Ge replacing Mo (GeMo) (site 1 of 2) in δ-molybdenum mononitride (P63mc, #186) (1 of 16 replaced) was studied in r²SCAN-L, where its density of states within about 0.4 eV of the Fermi level equals 0.468 states/eV per atom. HfTiSnSe3S3 (Cm, #8) was studied in rev-vdW-DF2, where its volume equals 23.2 Å³/atom. MnCo3Ga2 (010) (Cmmm, #65) (17.8 Å thick film) was studied in HSE (remark: doubtful: the cells may be in different spin or electronic states, so their differences needn't come from the stated change), where its magnetic moment equals 1.19 μB/atom. Within HSE, GeSi5 (R3, #146) is found to have a theoretical widest gap near the Fermi level of 0.927 eV and a theoretical gap between filled and empty levels of 0.927 eV. A neutral H interstitial in BaMg2Ag4 (I4/mmm) (28-atom cell, from the pure elements) was studied in mBEEF (remark: doubtful: it includes the strain energy of another functional's geometry), where its formation energy equals 0.35 eV. A neutral He interstitial in SrMg7Al5 (Cm) (26-atom cell) was studied in HSE, where its density of states within about 0.4 eV of the Fermi level equals 0.333 states/eV per atom. The (010) surface of Y3Ni2Si2 (Immm) (6.1 Å film) was studied in r²SCAN, where its surface energy equals 1.61 J/m2. Within r²SCAN, IrRh4 (10-11) (R-3m, #166) (6.9 Å thick film) is found to have a surface energy of 2.69 J/m2. Within r²SCAN, a neutral vacancy on the N sublattice (VN) (site 3 of 5) in TaWMo3N5 (P3m1, #156) (calculated in a cell of 40 atoms) is found to have a mean outward shift of the defect site's first shell of neighbours of -0.008 Å and a largest shift of a host atom of 0.118 Å. MoNiCu (11-20) (P-6m2, #187) (4.1 Å thick film) was studied in HISS, where its theoretical band gap equals 0.00 eV. Within vdW-DF-cx, NbPt2 (I4/mmm, #139) is found to have a density of states within about 0.2 eV of the Fermi level of 0.486 states/eV per atom and a mean Fermi velocity of 4.641 10⁵ m/s. Within PET-OMat-S (machine-learned potential), a neutral vacancy on the Ti sublattice (VTi) (8-fold site) in Ti5WMn4 (P4/mmm, #123) (40-atom supercell, elemental reference states) is found to have a formation energy of 3.60 eV. Within GGA-PBEsol, HfTi4N5 (110) (I4/mmm, #139) (8.6 Å thick film) is found to have a theoretical band gap of 0.00 eV. Within WC, Ge replacing In (GeIn) in HfAuIn (P-6m2, #187) (1 of 12 replaced) (remark: doubtful) is found to have a density of states within about 0.4 eV of the Fermi level of 0.469 states/eV per atom. A neutral Mn-on-Al antisite (site 1 of 3) in MnAl5 (P6322) (36-atom cell) was studied in r²SCAN, where its density of states within about 0.4 eV of the Fermi level equals 0.383 states/eV per atom, its spin polarisation near the Fermi level equals 12.45 %, its net spin moment of the cell equals 12.64 μB and its largest spin moment on one atom equals 3.101 μB. Be2Zr (10-11) (P6/mmm, #191) (9.2 Å thick film) was studied in HISS (remark: doubtful: the cells may differ in a second way, such as a distortion that only some of them made, so their differences needn't come from the stated change), where its work function equals 3.59 eV. Within HSE, the (110) surface of HfZr2TiN4 (P4mm) (11.2 Å film) is found to have a theoretical band gap of 0.00 eV. Within GGA-PBEsol, Ti2Ta2Zn (010) (Fmmm, #69) (8.7 Å thick film) is found to have a surface energy of 2.04 J/m2. HgGa4P4Se (11-20) (R3m, #160) (5.8 Å thick film) was studied in r²SCAN, where its surface energy equals 0.73 J/m2. Within r²SCAN, Nb replacing W (NbW) in WIrO6 (Fm-3m, #225) (1 of 4 replaced) (remark: doubtful) is found to have a substitution energy of -0.66 eV. Neutral In on the P site (InP) (site 4 of 6) in In7GaP6As2 (Pm, #6) (32-atom supercell, elemental reference states) was studied in AM05 (remark: doubtful: it includes the strain energy of another functional's geometry), where its formation energy equals 2.15 eV. The (100) surface of SrMgPd2Ga (I-4m2) (4.2 Å film) was studied in r²SCAN, where its surface energy equals 0.89 J/m2. Sr6N2OF3 (010) (C2/m, #12) (11.1 Å thick film) was studied in HSE (remark: doubtful: the average over energy may be far from the value at the Fermi level itself, and can even change the other way), where its density of states within about 0.2 eV of the Fermi level equals 0.161 states/eV per atom. LaAuZn2Si (100) (Imm2, #44) (12.7 Å thick film) was studied in r²SCAN, where its surface energy equals 1.25 J/m2.